Calculated properties

Q: What does PBEsol give for Ag2HgSiS2Te2 in C2 (remark: doubtful)?
A: The harmonic mean of the directional hole effective masses is 0.803 m_0.

Q: What does GLLB-SC give for orthorhombic V2MoO8 in Cmm2, no. 35 ([100] axis strained by +1.5%, remaining dimensions unchanged)?
A: The harmonic mean of the directional hole effective masses is 2.165 m_0.

Task: estimate the PBEsol result for hexagonal CsRbLa2O4 in P-6m2, no. 187 ([1-100] axis strained by -3%, remaining dimensions unchanged) (remark: doubtful).
Answer: harmonic mean of the directional hole effective masses 1.472 m_0

Task: estimate the MS2 result for rhombohedral ZnAl4As4Se in R3m, no. 160.
Answer: harmonic mean of the directional hole effective masses 0.361 m_0

Task: estimate the rev-vdW-DF2 result for triclinic As2S7 in P-1, no. 2 (remark: doubtful).
Answer: harmonic mean of the directional hole effective masses 1.073 m_0

Task: estimate the GLLB-SC result for trigonal SiSn in P3m1, no. 156.
Answer: harmonic mean of the directional hole effective masses 0.132 m_0

Task: estimate the mBEEF result for CsGeO6Cl in P312 (-1.6% uniaxial strain along [11-20]) (remark: doubtful).
Answer: harmonic mean of the directional hole effective masses 5.881 m_0

Task: estimate the r2SCAN result for Lu2ScAlO6 in C2/m (-1.5% uniaxial strain along [010]).
Answer: harmonic mean of the directional hole effective masses 1.240 m_0, strain energy per atom 2.082 meV atom⁻¹ and uniaxial stress (+ tensile, − compressive) -4.082 GPa

Task: estimate the PBEsol result for trigonal Li2V2Se3S in P3m1, no. 156.
Answer: harmonic mean of the directional hole effective masses 1.210 m_0, shear modulus (VRH average) 53.03 GPa, VRH Young's modulus 128.9 GPa, stiffness matrix element C11 165.2 GPa and stiffness matrix element C12 43.61 GPa

Q: What does BEEF-vdW give for Cs2CaClI3 in Immm (remark: doubtful)?
A: The harmonic mean of the directional hole effective masses is 1.744 m_0.

Task: estimate the PBEsol result for tetragonal YTaN2O in P4mm, no. 99 (remark: doubtful: it relaxed to a cell whose proportions differ from the given one's by over 8%).
Answer: harmonic mean of the directional hole effective masses 0.420 m_0

Task: estimate the r2SCAN result for rhombohedral Pb3SnMgTe5 in R3m, no. 160 (uniaxially strained by -2% along [11-20]).
Answer: harmonic mean of the directional hole effective masses 0.147 m_0, strain energy per atom 2.058 meV atom⁻¹ and uniaxial stress (+ tensile, − compressive) -0.981 GPa

Task: estimate the rSCAN result for monoclinic LuTaSe4 in P2/c, no. 13.
Answer: harmonic mean of the directional hole effective masses 0.336 m_0

Task: estimate the r2SCAN result for Lu2AlNbO7 in Cm (+1.6% biaxial strain in the (001) plane, other dimensions held) (remark: doubtful).
Answer: harmonic mean of the directional hole effective masses 3.442 m_0

Q: What does r2SCAN give for orthorhombic SnZrO3 in Amm2, no. 38 (+1% (010) biaxial strain)?
A: The harmonic mean of the directional hole effective masses is 0.598 m_0, the strain energy per atom is 1.439 meV atom⁻¹ and the ⟨σ_∥⟩ (tension positive) is 1.802 GPa.

Q: What does r2SCAN+D3(BJ) give for monoclinic C6Cl3F3 in C2/c, no. 15 (remark: doubtful)?
A: The harmonic mean of the directional hole effective masses is 5.659 m_0.

Task: estimate the WC result for trigonal InAlSb2 in P3m1, no. 156.
Answer: harmonic mean of the directional hole effective masses 0.072 m_0

Q: What does PBEsol give for tetragonal SiO2 (silica) in I4/m, no. 87 (remark: doubtful)?
A: The harmonic mean of the directional hole effective masses is 8.385 m_0.

Task: estimate the r2SCAN result for Ag2ZnSiO4 in Pc (+0.8% biaxial strain in the (001) plane) (remark: doubtful).
Answer: harmonic mean of the directional hole effective masses 3.355 m_0

Task: estimate the PBEsol result for tetragonal K2HgSiTe4 in I-42m, no. 121 (remark: doubtful).
Answer: harmonic mean of the directional hole effective masses 0.663 m_0

Task: estimate the SCAN result for Sr2SnTe3 in P-3m1.
Answer: harmonic mean of the directional hole effective masses 0.501 m_0

Task: estimate the optPBE-vdW result for LiCa2AgCl6 in R3 (remark: doubtful).
Answer: harmonic mean of the directional hole effective masses 3.612 m_0

Q: What does GLLB-SC give for hafnon (hafnium silicate) ([001] axis strained by +1%, remaining dimensions unchanged)?
A: The harmonic mean of the directional hole effective masses is 3.012 m_0.

Task: estimate the r2SCAN result for O in C2/m (remark: doubtful).
Answer: harmonic mean of the directional hole effective masses 2.034 m_0

Q: What does r2SCAN give for tetragonal Ba4PBiO in I4mm, no. 107?
A: The harmonic mean of the directional hole effective masses is 0.320 m_0.

Q: What does LDA give for rhombohedral KLaS2 (potassium lanthanum sulfide) in R-3m, no. 166?
A: The harmonic mean of the directional hole effective masses is 0.748 m_0.

Task: estimate the rev-vdW-DF2 result for H3PS4 in Cm.
Answer: harmonic mean of the directional hole effective masses 1.430 m_0

Task: estimate the r2SCAN+D3(BJ) result for monoclinic Sc2In2SeS5 in Cm, no. 8.
Answer: harmonic mean of the directional hole effective masses 0.654 m_0

Task: estimate the r2SCAN+D3(BJ)-ATM result for C8H10P2 in P21/c (at 4 GPa) (remark: doubtful).
Answer: harmonic mean of the directional hole effective masses 2.275 m_0

Q: What does vdW-DF3-opt1 give for monoclinic C12H6S6 in C2/c, no. 15 (remark: doubtful)?
A: The harmonic mean of the directional hole effective masses is 3.010 m_0.

Task: estimate the r2SCAN result for Ge5STe4 in Imm2.
Answer: harmonic mean of the directional hole effective masses 0.150 m_0

Q: What does HSE06 give for monoclinic Cs2CoSeSF in Cm, no. 8 (remark: doubtful)?
A: The harmonic mean of the directional hole effective masses is 1.470 m_0.